compound	space group	theory	formation energy [eV per atom]
tetragonal CaHLi2P	#123	DFT-r2SCAN	-0.8
monoclinic CdCl4Hg2	#12	HSE06+D3	-0.9